Crystal; Symmetry; Method; Result; measured
trigonal EuZn2Sb2; P-3m1, No. 164; r2SCAN+rVV10; cell volume per atom 25.9 A^3/atom; -
orthorhombic Cd(IO3)2; Aea2, No. 41; r2SCAN+rVV10; "density 5.99 g/cc; energy relative to competing phases 8 meV atom⁻¹; cohesive energy (E_coh) 3.02 eV per atom"; Cd(IO3)2 (phase not stated): density 6.43 g/cm³ (298 K)
zinc-blende ZnSe; F-43m; a fit to the RPA's screening (on r2SCAN's bands); range-separation parameter of the model dielectric function 1.23 Å⁻¹; -
rhombohedral Pr2ZnGeO6; R-3, No. 148; r²SCAN; cell volume per atom 11.7 A^3/atom; -